With PBEsol ΔSCF on r²SCAN geometries, we obtain for a W atom (bonded to 1 H at 1.84 Å and 10 W at 2.65 to 3.18 Å; bonded to the added H; 2.1 Å into the electrode from the electrode's outer plane) at interstitial H (3.3 Å into the electrode from the electrode's outer plane) in a stack of monoclinic HfO2(010) between W(110) electrodes with 5.6 more O per nm² (remark: atoms' shifts narrowly missed their lab check; one small model of the interface) a core-level W 4f7/2 binding energy (from the Fermi level, calibrated to one measured line) of 31.30 eV, a core-level W 4f binding-energy shift (relative to the mean line inside the electrode without the defect) of 0.16 eV, an initial-state part of the W 4f shift (relative to the mean line inside the electrode without the defect) of 0.18 eV and a final-state (screening) part of the W 4f shift (relative to the mean line inside the electrode without the defect) of -0.02 eV. Calculations on a W atom (in C10H24N3W; bonded to 3 N, and to 3 N and Al of the surface) of reacted W(NtBu)2(NMe2)2 (split into C10H24N3W (on Al and N) and C2H6N (on Al)) on bare AlN(10-10) (coverage 0.59 per nm²) with PBEsol ΔSCF on r²SCAN+rVV10 geometries (remark: its lab check passed, but had no case like this; its calibration, in a metal, may not carry over; other products may be lower; less sure, as electrons probably drifted into a level that the hole pulls down; less sure for a transition metal in a compound) yield a core-level W 4f7/2 binding energy (from the vacuum level of the adsorbate-free surface, calibrated to one measured line) of 38.68 eV. Calculations on a W atom (bonded to 1 H at 1.85 Å and 10 W at 2.74 to 3.23 Å; bonded to the added H; 3.1 Å into the electrode from the electrode's outer plane that the polarization points away from) at interstitial H (3.0 Å into the electrode from the electrode's outer plane that the polarization points towards) in a stack of orthorhombic Hf₀.₅Zr₀.₅O₂ capacitor with W(001) electrodes with r²SCAN ΔSCF (remark: atoms' shifts narrowly missed their lab check; one small model of the interface) yield a core-level W 4f7/2 binding energy (from the Fermi level, calibrated to one measured line) of 31.13 eV and a core-level W 4f binding-energy shift (relative to the mean line inside the electrode without the defect) of 0.16 eV. With PBEsol ΔSCF on r²SCAN+rVV10 geometries, we obtain for a surface W atom (bonded to 10 W, and to Cl and Ti of the adsorbate; 0.1 Å above the adsorbate-free surface's top heavy atom; one of 2 alike) beside the adsorbed product of the step TiCl3* → TiCl2* + Cl* (earlier: TiCl4 dissociates at its bond to Cl) on pristine tungsten (110) substrate (surface coverage 0.88 nm⁻²) (remark: its lab check passed, but had no case like this; the product may have lower forms) a core-level W 4f7/2 binding energy (from the Fermi level, calibrated to one measured line) of 31.35 eV and a core-level W 4f7/2 binding-energy shift (relative to the substrate's own line) of -0.04 eV.